First-principles data

* Na$_2$CuSe$_2$ (Cmc2$_1$, orthorhombic): r2SCAN meta-GGA volume-normalized absorption cross section of a small nanosphere in water (400–700 nm) 9.4 μm²/μm³, volume-normalized absorption cross section of a small nanosphere in water (700–1350 nm) 22 μm²/μm³
* Y8BSe3S4 (R-3m): r2SCAN meta-GGA volume-normalized absorption cross section of a small nanosphere in water (400–700 nm) 31 μm²/μm³, volume-normalized absorption cross section of a small nanosphere in water (700–1350 nm) 14 μm²/μm³
* NdMgNi$_4$ (F$\bar{4}$3m, cubic): r2SCAN meta-GGA volume-normalized absorption cross section of a small nanosphere in water (400–700 nm) 19 μm²/μm³, volume-normalized absorption cross section of a small nanosphere in water (700–1350 nm) 4.3 μm²/μm³
* La$_3$Cu$_4$Zn$_2$ (C2/m, monoclinic): r2SCAN meta-GGA volume-normalized absorption cross section of a small nanosphere in water (400–700 nm) 30 μm²/μm³, volume-normalized absorption cross section of a small nanosphere in water (700–1350 nm) 2.9 μm²/μm³